At the the learned potential PET-MAD (on structures that it relaxed and DFT didn't) level, Ca3SbN (Pm-3m) (ion: Ca, by: vacancy) shows an activation energy for Ca vacancy hopping (machine-learned force field) of 0.90 eV and a Ca vacancy migration barrier for 3D diffusion (machine-learning potential) of 0.90 eV.